Computed values

In2Pd4Ti3 in P-3m1, #164, (10-10) surface plane, 15.4 Å film | DFT (PBEsol) | work function 4.25 eV
Ag5CuMg2 in Pbam, #55 | r2SCAN meta-GGA | lattice constant a 5.673 Å | lattice constant b 11.32 Å | lattice constant c 4.163 Å
F6PdRu in R-3, #148, (10-10) surface plane, 7.2 Å film | HSE06 hybrid DFT (remark: doubtful) | electron affinity 5.94 eV
Ga3LaRh in I4mm, #107, (100) surface plane, 6.4 Å film | r2SCAN meta-GGA | surface energy 1.21 J/m²
In2Al4N3P3 in P3m1, neutral Al vacancy (site 3 of 4), 48-atom cell, from the pure elements | DFT (PBEsol) | defect formation energy 4.54 eV
AuLaSSrTe2 in Cmcm, #63 | r²SCAN+SOC | hole mass (harmonic mean over directions) 0.361 m_e
high-pressure clinoenstatite (magnesium metasilicate), boron atom occupying a silicon lattice site, 1 in 8 | LAK | net spin moment of the cell 1 μB | largest spin moment on one atom 0.700 μB
Pd7V in I4/mmm, #139, (100) surface plane, 7.7 Å film | HSE06 hybrid DFT | work function 4.91 eV
Ga2NiV in P4/mmm, #123, (110) surface plane, 7.7 Å film | r2SCAN meta-GGA | surface energy 1.60 J/m²
Ca6Pd2Ge in P31m, Pt substituting for Pd, 1 in 6 | r²SCAN+SOC (remark: doubtful: it includes the strain energy of another functional's geometry) | substitution energy -0.72 eV
In8Te3Se3S2, sheet | HSE06 hybrid DFT (remark: doubtful) | electron affinity 4.07 eV
Al2Co3Cu in P3m1, #156 | DFT (PBEsol) | elastic constant C13 65.20 GPa | elastic constant C33 298.5 GPa | elastic constant C44 67.39 GPa | largest spin moment on one atom 1.242 μB | Poisson's ratio (Hill average) 0.297 | longitudinal speed of sound in a polycrystal 5.930 km/s
CrIr3 in Pm-3m | DFT (PBEsol) | volume 13.5 Å³ per atom
Ca2Cu4GaSi3 in P-4m2, neutral Ca-on-Cu antisite (site 1 of 3), 30-atom cell | r2SCAN meta-GGA | mean outward shift of the defect site's first shell of neighbours 0.295 Å | largest shift of a host atom 0.296 Å
AsH3K3Na3P2 in R3, #146 | DFT (PBEsol) | mean electron mass 0.24 electron masses
Sb4SeTe5 in Cm, #8 | M06 (remark: doubtful) | calculated widest gap near the Fermi level 1.105 eV | calculated gap between filled and empty levels 1.105 eV